Task: estimate the r²SCAN+rVV10 on rev-vdW-DF2 geometries result for an ordered monolayer of the phosphonic acid C6H7O3P (R-PO(OH)2 → RPO3H* + H*, R = phenyl, H* on a surface anion) on unmodified ZrO₂(001) in the monoclinic phase (molecules packed at 3.73 per nm², 1 to a cell) (remark: not checked against measurements; the surface may rebuild to a lower form; includes a rearrangement of the surface).
Answer: reaction energy per molecule relative to the uncoated surface and gas-phase molecules (negative = favorable) -3.87 eV